First-principles data

With GGA-PBEsol, we obtain for In4GaPAs4 (space group I-4m2) (remark: without LO-TO splitting) an ω_max(Γ) of 306 1/cm.
With PBE+D3(BJ), we obtain for monoclinic ordered InSe₀.₇₅S₀.₂₅ (space group Cm, monoclinic) (remark: without LO-TO splitting) an ω_max(Γ) of 270 1/cm.